| compound | symmetry | theory | volume per atom [Å^3/atom] |
|---|---|---|---|
| BaCuInP<sub>2</sub> | #12 | r²SCAN | 24.4 |